Simulation summary

Nb<sub>6</sub>SnSe<sub>8</sub> in P-3, No. 147
functional: DFT-r2SCAN
spin polarisation of the current, negative for the minority spin: 0.00 %
lowest plasma frequency of any direction: 0.45 eV
highest plasma frequency of any direction: 3.19 eV
resistivity times mean free path: 60.3 10⁻¹⁶ Ω m²
resistivity times mean free path, along the best axis: 21.2 10⁻¹⁶ Ω m²
resistivity times mean free path, along the worst axis: 780.3 10⁻¹⁶ Ω m²